First-principles data

1. Ga₅InTeSe₅, 2D sheet: GGA-PBEsol (remark: doubtful) electron affinity (EA) 3.92 eV
2. LaY2RhPd2Sn3 (space group Amm2), (010) surface, 12.9 Å film: r²SCAN work function Φ 3.27 eV